compound & symmetry & system & method & computed band gap [eV] \\
\hline
trigonal SnLiRbCl6 & P312, #149 & (0001) plane strained biaxially by +0.8% & PBEsol+D3(BJ)+SOC & 3.03 \\